crystal & case & method & conduction band minimum below the vacuum level [eV] \\
\hline
ZnGe2O3 & isolated sheet & hybrid DFT (HSE06) & 2.37 \\